Computed values

single Ru adatom on a pseudomorphic Cu bilayer on Ru(0001) / PBEsol (remark: the same calculation in r2SCAN+rVV10 missed its lab check on metal adatoms; the adatom is metastable, as it's lower once it enters or rearranges the surface; the added element's arrangement is assumed) / adsorption energy from the free atom (negative if bound): -4.419 eV
isolated Cu adatom on Cu(100) with 0.25 ML O / PBEsol (remark: the same calculation in r2SCAN+rVV10 missed its lab check on metal adatoms; the added element's arrangement is assumed) / adsorption energy from the free atom (negative if bound): -3.039 eV